First-principles data

Calculations on Li2 Na1 Sb1 [#186] with WC (remark: doubtful: it includes the strain energy of another functional's geometry) yield an alloy formation enthalpy from the P63/mmc parent compounds Na3Sb and Li3Sb of 26.90 meV per atom.